At the rev-vdW-DF2 level, Ru(10-15) with adsorbed COH shows a d_min(C–Ru), adsorbate C to surface Ru of 2.14 Å, a C–O bond length in the adsorbate of 1.38 Å and an O–H bond length in the adsorbate of 0.98 Å.